Computed values

Task: estimate the r2SCAN meta-GGA result for KNa3Ta2W2O12 in R-3m.
Answer: formation energy -2.6 eV per atom

Task: estimate the HSE06 hybrid DFT result for HfVO₃ in R3c, #161.
Answer: formation energy -3.1 eV per atom

In experiments on Sc2O3 (Ia-3), the formation enthalpy is -1910.6 kJ/mol, or -3.9604 eV/atom.
Q: What does r2SCAN meta-GGA give for Sc₂O₃ in Pna2₁, #33?
A: The formation energy is -3.8 eV per atom.

Q: What does DFT (PBEsol) give for Zr₃TiPt₄ in P1, #1?
A: The formation energy is -1.0 eV per atom.

Task: estimate the DFT-LDA result for Pd3Zn in P4/mmm.
Answer: formation energy -0.3 eV per atom

Q: What does r2SCAN meta-GGA give for Hg₂Cd in Pnnm, #58?
A: The formation energy is 0.0 eV per atom.

Experiment gives Se2O5 (P21/c) a formation enthalpy of -97.6 kcal/mol, or -0.605 eV/atom (298 K).
Task: estimate the HSE06+D3 result for Se₂O₅ in P2₁/c, #14.
Answer: formation energy -0.5 eV per atom

Task: estimate the r2SCAN+U result for NaCa₂Ni₂V₂O₈(AsO₄) in P2₁/c, #14.
Answer: formation energy -2.3 eV per atom

Task: estimate the r2SCAN meta-GGA result for BaCuAg in P6̄m2, #187.
Answer: formation energy -0.1 eV per atom

Q: What does HSE06 hybrid DFT give for InNbMoTe₄ in Pbcm, #57?
A: The formation energy is -0.4 eV per atom.

Task: estimate the r2SCAN+rVV10 result for RhAsSe in P2₁3, #198.
Answer: formation energy -0.7 eV per atom

Task: estimate the r2SCAN+U result for Cu₃VO₄ in C2, #5 (without spin polarization).
Answer: formation energy -1.3 eV per atom

Q: What does r2SCAN meta-GGA give for LaNdRhIrO₆ in R3, #146?
A: The formation energy is -2.3 eV per atom.

Task: estimate the r2SCAN meta-GGA result for Fe₇Ga₁₂Al₁₂ in Pm3̄, #200.
Answer: formation energy -0.1 eV per atom

Q: What does r2SCAN meta-GGA give for Sc₃H₂S₂ in R3̄m, #166?
A: The formation energy is -1.5 eV per atom.

Task: estimate the r2SCAN+rVV10 result for CoSiSe in P21/c.
Answer: formation energy -0.3 eV per atom